Calculated properties

At the PBE0-D3(BJ)//ωB97X-D3(BJ) level, the electron-impact fragmentation of CHF$_2$CH$_2$ gas into the cation C$_2$H$_3$F⁺ and the atomic anion F⁻ (parent molecule: 2,2-difluoroethyl radical) (remark: not checked against measurements) shows a thermochemical threshold energy at 0 K of 9.20 eV.
At the PBEsol level, Mg-doped, O-deficient tetragonal Hf$_{0.5}$Zr$_{0.5}$O$_2$ (P42/nmc) with Mg on 6.25% of cation sites and compensating vacancies on 3.12% of O sites (on a (001) polar-phase template at 0% epitaxial strain, in its own energetically favored orientation, one Hf$_{15}$Zr$_{15}$Mg$_2$O$_{62}$ quasirandom configuration) (remark: not checked against measurements; the tetragonal cell is distorted, and is tetragonal only on average) shows a mean optical permittivity of 5.18.
According to optB88-vdW//r²SCAN+rVV10, HfCl4 adsorbed on a full inhibitor layer of 1-hexene (bound by BuCHCH2 → C6H11* + ½ H2; 3.4 per nm²), less one molecule per cell, on pristine W(110) (lateral cell area: 1.48 nm²) (remark: not checked against measurements; it binds more strongly between the inhibitors) has a molecular adsorption energy (negative if bound) of -0.77 eV.
At the RPBE//PBE0-D3(BJ) level, the gas-phase reaction OCHCHCO → CHCHO + CO (remark: not checked against measurements; a species has a lower, rearranged form) shows a reaction enthalpy at 298 K of 324.6 kJ/mol.
At the r2SCAN level, a C dangling bond (backed by three Si, a C adatom over a second-layer C) with N in place of the C near the interface of SiO2 on the polar faces of 4H-SiC (0.4 Å into the amorphous SiO2 from interface 1, the Si face, (0001), of 4H-SiC against SiO2) (remark: one site in one model; includes a wider rearrangement of the stack; not checked against measurements) shows a passivation reaction energy (negative if exothermic) exchanging atoms with N2 molecules and graphite (Fermi level at mid-gap of 4H-SiC) of -0.73 eV.
At the HSE06+rVV10 on r²SCAN+rVV10 geometries level, one Ru atom on free-standing monolayer 1H-MoS2 with two neighbouring S vacancies in the upper face (where it lands from above, in a periodic sheet of 79 atoms) shows a highest filled level relative to the vacuum (on the atom's side) of -5.77 eV and a lowest empty level relative to the vacuum (on the atom's side) of -4.53 eV.
At the optB88-vdW//r²SCAN+rVV10 level, the reaction [CH3O3S]* + MoO2Cl2 → Cl* + [CH3O3S]MoO2Cl* at a full inhibitor layer of methanesulfonic acid (bound by MeSO3H → CH3SO3* + ½ H2; 5.9 per nm²) on pristine Mo(110) (lateral cell area: 1.54 nm²) (remark: not checked against measurements; a product has no bond to the surface, and might desorb) shows a reaction energy (from the separated reactants to the adsorbed products) of -0.43 eV.
At the r²SCAN+rVV10 level, the reaction InMe3 → InMe2* + Me* (InMe3 = trimethylindium) on bare TiN(100) (1.16 nm² cell) (remark: not checked against measurements) shows a reaction energy (from the separated reactants to the adsorbed products, with the surface annealed) of -1.25 eV.
At the HISS level, substitutional Y on the La site in A-type lanthana (N↑ − N↓ equivalent to 1 μB at q = +1 and 0 μB at q = 0) (remark: the host also self-traps holes; such barriers missed their lab check, and real ones can be far lower) shows a classical capture barrier from the configuration-coordinate curves (hole capture at charge 0) of 0.01 eV and a Marcus capture barrier (hole capture at charge 0) of 0.01 eV.
At the DD-r²SCAN level, Fe on Ga's site in InGaZnO4 (space group P2/m) (with its cations ordered, in its lowest form at each charge) (remark: not checked against measurements) shows a transition level above valence band (+1/0) of 0.87 eV, a pressure coefficient of the transition level's height above the valence band (+1/0) of 5 meV/GPa and a pressure coefficient of the transition level's depth below the conduction band (+1/0) of 18 meV/GPa.
According to PBE0-D3(BJ), the gas-phase reaction ZnCl(NEtMe) → Zn(NEtMe) + Cl has a Zn-Cl distance to the leaving ligand in the reactant of 2.075 Å, a total Wiberg-Mayer bond order to the leaving ligand of 0.49, a relaxed force constant of the bond that breaks of 259 N/m, a Bader charge on the leaving ligand in the reactant of -0.59 e and an electronic dissociation energy to unrelaxed fragments of 456 kJ/mol.
At the a collision-limit estimate on ωB97M(2)//PBE0-D3(BJ) level, the gas-phase reaction Sn(NMe2)3(OiPr) → Sn(NMe2)3 + OiPr (remark: not checked against measurements) shows a log10 of an upper bound on the high-pressure rate constant in s⁻¹ (200 °C) of -15.8, a log10 of an upper bound on the high-pressure rate constant in s⁻¹ (300 °C) of -9.5 and a log10 of an upper bound on the high-pressure rate constant in s⁻¹ (400 °C) of -5.1.
At the PBEsol level, tetragonal (P42/nmc) ZrO2 with Sb on 6.25% of the cation sites and compensating vacancies on 1.56% of the O sites (stress-free, one quasi-random Zr30Sb2O63 cell) (remark: not checked against measurements; the tetragonal cell is distorted, and is tetragonal only on average) shows a mean optical permittivity of 5.67.
At the PBEsol on HSE06 geometries level, a single vacancy in germanium (at the measured lattice, charge -2, spin 1, about C3v symmetry, nucleus: Ge with 4 Ge at 2.45 to 2.46 Å, 4.27 Å from the atom with the most spin, mean of 3 alike) (remark: the ground state is unsure; probably depends on the cell's size; sensitive to the k-mesh; the isotropic part lacks core polarization) shows an isotropic ⁷³Ge hyperfine coupling a of -2.44 MHz and an axial ⁷³Ge hyperfine coupling b (A∥ = a + 2b) of -0.62 MHz.
According to r²SCAN-D4//PBE0-D3(BJ), the gas-phase reaction Zr(NMe2)(OMe)3 → ZrH(OMe)3 + MeN=CH2 (remark: not checked against measurements; the saddle lies below the separated products) has an activation enthalpy at 298 K (one step) of 162.5 kJ/mol.
At the LDA level, In-substituted Al$_{0.67}$Sc$_{0.33}$N in the zinc blende structure, with an In cation site fraction of 4.17% (fully relaxed, single Al$_{30}$Sc$_{16}$In$_2$N$_{48}$ SQS) (remark: not checked against measurements) shows a lattice constant a of 4.519 Å.
According to PBEsol ΔSCF on r²SCAN+rVV10 geometries, a surface Al atom (bonded to 2 F and O, and to F of the adsorbate; 0.2 Å below the adsorbate-free surface's top heavy atom) beside intact adsorbed BF3 on amorphous Al2O3 with 7.2 F per nm² (coverage 0.90 per nm²) (remark: its lab check passed, but had no case like this; one small patch, and a learned potential made the glass; the surface is metastable, as it has a lower form; its calibration, in a metal, may not carry over; a bond of the surface opens) has a core-level Al 2p3/2 binding energy (from the vacuum level of the adsorbate-free surface, calibrated to one measured line) of 81.07 eV.
At the r²SCAN+rVV10 level, the short-circuited V(110)/Pca2_1-Hf$_{0.5}$Zr$_{0.5}$O$_2$(001)/V(110) heterostructure (film: 8 cation layers, ordered alloy, single domain, electrodes: BCC V strained to film, interfaces: abrupt, polarization reference: cubic fluorite) (remark: this method missed its lab check; includes any change in the interface's bonding) shows a change in the electron barrier on polarization switching (pointing away from the electrode minus toward it) of 0.52 eV, a change in the electron barrier on polarization switching (pointing away from the electrode minus toward it, scaled to a thick film) of 0.58 eV and an effective screening length of 0.047 Å.
According to rev-vdW-DF2//r²SCAN+rVV10, the reaction Ir* + Hacac(g) → Ir(acac)(g) + 0.5 H2(g) at the added Ir atom (originally bonded to 3 Ir) on Ir(111) with an adatom (1.59 nm² cell) (remark: not checked against measurements; its electronic state is in doubt) has an overall reaction energy per atom removed of 3.55 eV.
According to ωB97M-V without VV10//ωB97X-D3(BJ), gaseous SnFI3 (name: fluorotriiodotin) (remark: not checked against measurements) has a mean static electronic polarizability of 21.6 Å³.
According to CCSD(T)//ωB97X-D3(BJ), the gas-phase ion-pair formation e⁻ + FeCl2 → FeCl⁺ + Cl⁻ + e⁻ (remark: not checked against measurements) has a thermochemical threshold energy at 0 K of 9.17 eV.
At the HSE06 level, wurtzite GaN doped with 37.5% Sc on the cation sites (fully relaxed, single Ga$_{30}$Sc$_{18}$N$_{48}$ SQS) (remark: not checked against measurements) shows a longitudinal sound speed along c at open circuit of 7.09 km/s.
At the r²SCAN-D4//ωB97X-D3(BJ) level, the gas-phase dissociative ionization e⁻ + Ir(OMe) → Ir + OCH3⁺ (rearranged) + 2 e⁻ (remark: not checked against measurements) shows a thermochemical threshold energy at 0 K of 10.41 eV.
According to RPBE on rescaled r²SCAN geometries, a free-standing (100) nanofilm (thickness 0.33 nm) of titanium monosilicide (space group #62) (4 atomic planes, both surfaces ending in Ti 0.86 Å above the adjacent Si plane as cut) (remark: this method missed its lab check on elements' work functions) has a work function of 3.07 eV.